Computed values

At the B3LYP-D4/C-PCM level, the third first-order saddle point for OH⁻-induced rupture of the Si-Si bond in a Si(SiH₃)(OH)₂-SiH₃ cluster representing silicon, in aqueous solution (4 further explicit waters, etchant at 1 mol/L, associative path; at this point: H transfer) shows a Si-Si distance (bond to the leaving group) of 4.173 Å and a magnitude of the imaginary frequency of 1111 cm-1. According to B3LYP-D4/C-PCM, the third transition state in the aqueous cleavage of the Si-Si bond of SiH(OSiH3)2-SiH3 (a cluster model of silicon's native oxide) by F⁻ with NH4⁺ (3 further explicit waters, etchant at 1 mol/L, its parts already together, associative path; at this point: 2 H transfers) has a Si-Si distance (bond to the leaving group) of 3.826 Å and a magnitude of the imaginary frequency of 1244 cm-1. According to B3LYP-D4/C-PCM, the first transition state in the aqueous cleavage of the Si-Si bond of SiH(OSiH3)2-SiH3 (a cluster model of silicon's native oxide) by HF2⁻ with NH4⁺ (3 further explicit waters, etchant at 1 mol/L, its parts already together, associative path; at this point: Si-F forms and 2 H transfers) has a Si-Si distance (bond to the leaving group) of 2.340 Å, a magnitude of the imaginary frequency of 70 cm-1, a Si-F distance (forming bond) of 2.598 Å and an angle between the forming bond and the bond to the leaving group of 72 degrees. At the B3LYP-D4/C-PCM level, the first intermediate in the aqueous cleavage of the Si-Si bond of SiH2(OH)-SiH3 (a cluster model of silicon) by F⁻ with NH4⁺ (3 further explicit waters, etchant at 1 mol/L, its parts already together, associative path; at this point: adduct) shows a Si-Si distance (bond to the leaving group) of 2.360 Å, a Si-F distance (new bond) of 1.857 Å and an angle between the new bond and the bond to the leaving group of 90 degrees. At the B3LYP-D4/C-PCM level, the third first-order saddle point for NH₂O⁻-induced rupture of the Si-Si bond in a Si(SiH₃)₃-SiH₃ cluster representing silicon, in aqueous solution (3 further explicit waters, etchant at 1 mol/L, associative path; at this point: H transfer) shows a Si-Si distance (bond to the leaving group) of 4.465 Å and a magnitude of the imaginary frequency of 1373 cm-1. At the B3LYP-D4/C-PCM level, the second intermediate formed when OH⁻ cleaves the Si-Si bond of Si(SiH₃)(OH)₂-SiH₃ (cluster model of silicon) in water (2 further explicit waters, etchant at 1 mol/L, associative path; at this point: with the bond broken and a new group on the center) shows a Si-Si distance (bond to the leaving group) of 4.269 Å. According to B3LYP-D4/C-PCM, the first transition state in the aqueous cleavage of the Si-Si bond of Si(OH)-Si at a corner of a ten-atom cage cut from silicon and capped with H, as on a (111) face (a cluster model of silicon) by OH⁻ with N(CH3)4⁺ (3 further explicit waters, etchant at 1 mol/L, its parts already together, direct path with no adduct; at this point: Si-O forms, Si-Si breaks and H transfer) has a Si-Si distance (bond to the leaving group) of 2.447 Å, a magnitude of the imaginary frequency of 511 cm-1, a Si-O distance (forming bond) of 2.175 Å and an angle between the forming bond and the bond to the leaving group of 177 degrees. According to B3LYP-D4/C-PCM, the third transition state in the aqueous cleavage of the Si-Si bond of SiH(NH2)2-SiH3 (a cluster model of silicon-rich nitride) by water (3 further explicit waters, in pure water, associative path; at this point: Si-O forms) has a Si-Si distance (bond to the leaving group) of 2.345 Å, a magnitude of the imaginary frequency of 133 cm-1, a Si-O distance (forming bond) of 2.513 Å and an angle between the forming bond and the bond to the leaving group of 75 degrees. At the ωB97X-D3(BJ) level, the oxidative addition of Si₂H₆ to Ir(hfac)(CO)₂ in the gas phase, giving Ir(SiH₃)₂(hfac)(CO)₂ (hfac: hexafluoroacetylacetonate) shows a Si-Si distance (broken bond, in the product) of 3.15 Å, a Si-Si Mayer bond order (broken bond, in the product) of 0.13, a Ir-Si distance (shorter new bond in the product) of 2.36 Å, a Ir-Si Mayer bond order (shorter new bond in the product) of 0.90, a Ir-Si distance (longer new bond in the product) of 2.40 Å and a Ir-Si Mayer bond order (longer new bond in the product) of 0.79. At the B3LYP-D4/C-PCM level, the intermediate in the aqueous oxidation of the Si-Si bond of SiH(OH)2-SiH3 (a cluster model of silicon) by H2O2 with F⁻ (3 further explicit waters, etchant at 1 mol/L, its parts already together, multistep oxidation; at this point: adduct) shows a Si-Si distance (bond to the leaving group) of 2.364 Å. At the B3LYP-D4/C-PCM level, the transition state in the aqueous oxidation of the Si-Si bond of SiHF-Si on an edge of a ten-atom cage cut from silicon and capped with H, as on a (100) face (a cluster model of silicon) by H2O2 with HCl (3 further explicit waters, etchant at 1 mol/L, its parts already together, one-step oxidation; at this point: 3 Si-O bonds form, Si-Si breaks, O-O breaks and 2 H transfers) shows a Si-Si distance (bond to the leaving group) of 2.427 Å and a magnitude of the imaginary frequency of 441 cm-1. According to B3LYP-D4/C-PCM, the second intermediate in the aqueous cleavage of the Si-Si bond of SiH(OSiH3)2-SiH3 (a cluster model of silicon's native oxide) by water (helped by NH3) (3 further explicit waters, etchant at 1 mol/L, associative path; at this point: with the bond broken and a new group on the center) has a Si-Si distance (bond to the leaving group) of 4.171 Å. According to B3LYP-D4/C-PCM, the first transition structure for solution-phase (water) oxidation of the Si–Si linkage of SiF₃–SiH₃, a silicon cluster model, by H₂SO₅ (3 further explicit waters, etchant at 1 mol/L, its parts already together, multistep oxidation; at this point: Si-O forms and H transfer) has a Si-Si distance (bond to the leaving group) of 2.353 Å, a magnitude of the imaginary frequency of 390 cm-1, a Si-O distance (forming bond) of 1.932 Å and an angle between the forming bond and the bond to the leaving group of 86 degrees. At the B3LYP-D4/C-PCM level, the fourth transition state in the aqueous cleavage of the Si-Si bond of SiF2-Si on an edge of a ten-atom cage cut from silicon and capped with H, as on a (100) face (a cluster model of silicon) by acid hydrolysis with H3O⁺ (3 further explicit waters, etchant at 1 mol/L, associative path; at this point: H transfer) shows a Si-Si distance (bond to the leaving group) of 4.447 Å and a magnitude of the imaginary frequency of 280 cm-1. According to B3LYP-D4/C-PCM, TS2, oxidation of Si-Si by H₂O₂ in water, cluster Si(OH)₃-SiH₂SiH₃ (silicon model) (3 further explicit waters, etchant at 1 mol/L, multistep oxidation; at this point: Si-O forms, Si-Si breaks, O-O breaks and H transfer) has a Si-Si distance (bond to the leaving group) of 2.479 Å and a magnitude of the imaginary frequency of 502 cm-1. At the ωB97X-D3(BJ) level, the gas-phase reaction CoCp(CO) + Si(OH)3(Si(OH)3) → Co(Si(OH)3)2Cp(CO) (second reactant: a molecular model of an oxygen vacancy, which is an Si-Si bond; surface modeled: silica) shows a Si-Si distance (broken bond, in the product) of 2.98 Å, a Si-Si Mayer bond order (broken bond, in the product) of 0.13, a Co-Si distance (new bond in the product) of 2.21 Å and a Hirshfeld charge on the Co in the product of -0.06 e. According to B3LYP-D4/C-PCM, the first intermediate in the aqueous oxidation of the Si-Si bond of SiH2(OH)-SiH3 (a cluster model of silicon) by H2O2 with HCl (3 further explicit waters, etchant at 1 mol/L, its parts already together, multistep oxidation; at this point: adduct) has a Si-Si distance (bond to the leaving group) of 2.353 Å. According to B3LYP-D4/C-PCM, the third intermediate in the aqueous cleavage of the Si-Si bond of SiF3-Si(SiH3)(GeH3)2 (a cluster model of SiGe) by F⁻ (3 further explicit waters, etchant at 1 mol/L, associative path; at this point: with the bond broken and a new group on the center) has a Si-Si distance (bond to the leaving group) of 4.996 Å, a Si-O distance (new bond) of 1.674 Å and an angle between the new bond and the bond to the leaving group of 55 degrees. According to B3LYP-D4/C-PCM, the first transition state in the aqueous oxidation of the Si-Si bond of SiH(SiH3)F-SiH3 (a cluster model of silicon) by peracetic acid with HF (3 further explicit waters, etchant at 1 mol/L, its parts already together, multistep oxidation; at this point: Si-O forms and H transfer) has a Si-Si distance (bond to the leaving group) of 2.354 Å, a magnitude of the imaginary frequency of 40 cm-1, a Si-O distance (forming bond) of 2.219 Å and an angle between the forming bond and the bond to the leaving group of 86 degrees. According to B3LYP-D4/C-PCM, the second transition state in the aqueous cleavage of the Si-Si bond of Si(SiH3)F2-SiH3 (a cluster model of silicon) by HF2⁻ (1 further explicit water, etchant at 1 mol/L, associative path; at this point: Si-Si breaks) has a Si-Si distance (bond to the leaving group) of 3.732 Å and a magnitude of the imaginary frequency of 79 cm-1. According to B3LYP-D4/C-PCM, the second intermediate in the aqueous oxidation of the Si-Si bond of SiH2(OH)-SiH3 (a cluster model of silicon) by H2O2 with HCl (3 further explicit waters, etchant at 1 mol/L, its parts already together, multistep oxidation; at this point: adduct) has a Si-Si distance (bond to the leaving group) of 2.349 Å. According to B3LYP-D4/C-PCM, the first intermediate in the aqueous cleavage of the Si-Si bond of SiF2-Si on an edge of a ten-atom cage cut from silicon and capped with H, as on a (100) face (a cluster model of silicon) by F⁻ with NH4⁺ (3 further explicit waters, etchant at 1 mol/L, its parts already together, associative path; at this point: adduct) has a Si-Si distance (bond to the leaving group) of 2.359 Å. According to B3LYP-D4/C-PCM, the first intermediate in the aqueous cleavage of the Si-Si bond of SiF3-SiF3 (a cluster model of silicon) by HF2⁻ (3 further explicit waters, etchant at 1 mol/L, associative path; at this point: adduct) has a Si-Si distance (bond to the leaving group) of 2.328 Å. At the B3LYP-D4/C-PCM level, the first transition state in the aqueous oxidation of the Si-Si bond of Si(OH)3-SiH2CH3 (a cluster model of carbon-doped silicon) by HO2⁻ (3 further explicit waters, etchant at 1 mol/L, multistep oxidation; at this point: Si-O forms) shows a Si-Si distance (bond to the leaving group) of 2.335 Å, a magnitude of the imaginary frequency of 141 cm-1, a Si-O distance (forming bond) of 2.329 Å and an angle between the forming bond and the bond to the leaving group of 75 degrees. According to B3LYP-D4/C-PCM, the third transition state in the aqueous oxidation of the Si-Si bond of Si(OH)3-Si(SiH3)(GeH3)2 (a cluster model of SiGe) by peracetic acid (3 further explicit waters, etchant at 1 mol/L, multistep oxidation; at this point: Si-O forms, Si-Si breaks, O-O breaks and H transfer) has a Si-Si distance (bond to the leaving group) of 2.426 Å and a magnitude of the imaginary frequency of 424 cm-1. At the B3LYP-D4/C-PCM level, the fourth transition state in the aqueous cleavage of the Si-Si bond of SiF3-SiH(SiH3)2 (a cluster model of silicon) by OH⁻ (3 further explicit waters, etchant at 1 mol/L, associative path; at this point: H transfer) shows a Si-Si distance (bond to the leaving group) of 4.682 Å and a magnitude of the imaginary frequency of 646 cm-1. At the B3LYP-D4/C-PCM level, the transition state in the aqueous cleavage of the Si-Si bond of SiH2(SiH3)-SiH3 (a cluster model of silicon) by water (4 further explicit waters, in pure water, direct path with no adduct; at this point: Si-O forms, Si-Si breaks and 4 H transfers) shows a Si-Si distance (bond to the leaving group) of 2.911 Å, a magnitude of the imaginary frequency of 469 cm-1, a Si-O distance (forming bond) of 1.752 Å and an angle between the forming bond and the bond to the leaving group of 175 degrees.